First-principles data

Q: What does mBEEF give for substitutional Si on the Ga site (Si_Ga) in AuGa2La (space group R-3m) (site fraction 1/16)?
A: The near-Fermi-level density of states (DOS, window half-width ≈ 0.4 eV) is 0.431 states/eV per atom.

Q: What does DFT-PBEsol give for TaTi5In2 (space group I4/mmm)?
A: The near-Fermi-level density of states (DOS, window half-width ≈ 0.4 eV) is 1.302 states/eV per atom, the highest Γ-point phonon frequency of the simulation cell is 251.3 cm^-1 and the formation energy referenced to the P4/mmm phases of Ti3In and Ta3In is -50.17 meV per atom.

Q: What does r²SCAN+rVV10 give for substitutional Bi on the Se site (Bi_Se) in PtSe2TaTe2 (space group P-3m1) (site fraction 1/8)?
A: The near-Fermi-level density of states (DOS, window half-width ≈ 0.4 eV) is 0.393 states/eV per atom.

Q: What does DFT-PBEsol give for a neutral Rh monovacancy (V_Rh) (6-fold site) in MnRh5Se8 (space group I-4m2) (28-atom simulation cell)?
A: The near-Fermi-level density of states (DOS, window half-width ≈ 0.4 eV) is 0.548 states/eV per atom, the spin polarization around the Fermi energy is 6.43 %, the total spin magnetic moment of the cell is 5.874 Bohr magnetons and the maximum atom-resolved spin moment is 3.259 Bohr magnetons.

Task: estimate the HSEsol result for Sn substituting for Mg in MgSc3Au2 (space group Pmc21) (1 in 4).
Answer: near-Fermi-level density of states (DOS, window half-width ≈ 0.4 eV) 0.436 states/eV per atom

Task: estimate the DFT-PBEsol result for Pd6ScSn2 (space group P-62m).
Answer: near-Fermi-level density of states (DOS, window half-width ≈ 0.4 eV) 0.317 states/eV per atom

Q: What does HISS+SOC give for Al4CuNiRuW (space group Fmm2)?
A: The near-Fermi-level density of states (DOS, window half-width ≈ 0.4 eV) is 0.232 states/eV per atom.

Q: What does DFT-PBEsol give for substitutional Pb on the Sn site (Pb_Sn) in hexagonal SnTi3 (site fraction 1/6)?
A: The near-Fermi-level density of states (DOS, window half-width ≈ 0.4 eV) is 1.222 states/eV per atom.

Task: estimate the DFT-r2SCAN result for Re substituting for Pd in L12 PdCu3 (space group Pm-3m) (1 in 8).
Answer: near-Fermi-level density of states (DOS, window half-width ≈ 0.4 eV) 0.467 states/eV per atom

Q: What does DFT-PBEsol give for substitutional Zn on the Ag site (Zn_Ag) in Ag2Mo5 (space group I4/mmm) (x_Zn = 10%) (remark: doubtful: the cells may differ in a second way, such as a distortion that only some of them made, so their differences needn't come from the stated change)?
A: The near-Fermi-level density of states (DOS, window half-width ≈ 0.4 eV) is 0.773 states/eV per atom.

Q: What does MS-PBEl give for a neutral Ni monovacancy (V_Ni) (6-fold site) in CuLaNi3 (space group Imma) (30-atom simulation cell)?
A: The near-Fermi-level density of states (DOS, window half-width ≈ 0.4 eV) is 0.864 states/eV per atom.

Task: estimate the DFT-HSE06 result for Br substituting for B in AlB2-type VB2 (space group P6/mmm) (1 in 16).
Answer: near-Fermi-level density of states (DOS, window half-width ≈ 0.4 eV) 0.302 states/eV per atom